Calculated properties

MnSb4 (P-1) by MACE-MPA-0 (machine-learned potential) → heat of formation 0.03 eV per atom
Zn2SSe (Cm), (010) surface, 5.8 Å film by DFT-LDA → CBM depth below vacuum 3.32 eV
Pd2InSb (P4/mmm), aluminum dopant on an antimony site, Al doping level: 12.5% by DFT (PBEsol) → a-axis length 4.649 Å, c lattice constant 3.304 Å, average nearest-neighbor distance at the 8-coordinate dopant site 2.642 Å, relative change in mean atomic volume -1.319 %
ordered Sn0.375Ge0.375Si0.25 (P3m1), neutral silicon self-interstitial, 32-atom supercell, referenced to the pure elements by r2SCAN meta-GGA (remark: doubtful: it includes the strain energy of another functional's geometry) → defect formation energy 2.80 eV